Compound & Symmetry & System & Theory & Lowest optical phonon at the zone centre (negative if imaginary) [cm⁻¹] \\
\hline
SnKFI$_2$ & P2$_1$/m & -1.5% biaxial strain in the (001) plane & rVV10 & 32.86 \\